crystal; space group; method; remark; result
CuFeOS; P4/nmm; PBE; -; "density of states within about 0.2 eV of the Fermi energy 1.021 states/eV per atom; DOS spin polarization near EF -6.45 %; maximum local spin moment 3.375 Bohr magnetons"
MgGeSi2N4; I-4; LDA; doubtful; density of states within about 0.2 eV of the Fermi energy 0.054 states/eV per atom